{"formula": "PbCd3Se2Te2", "sg": "Amm2", "case": "(010) surface, 15.1 Å film", "xc": "HSEsol", "calculated minimum vertical band gap [eV]": 2.148}
{"formula": "MnIr5", "case": "film, in (010) orientation,, thickness ≈ 11 Å, Co substituted for the outermost Ir", "xc": "vdW-DF-cx", "electronic density of states near the Fermi level (within about 0.2 eV) [states/eV per atom]": 1.554, "near-EF spin polarization [%]": -12.77, "largest local magnetic moment (spin contribution) [μB]": 1.874}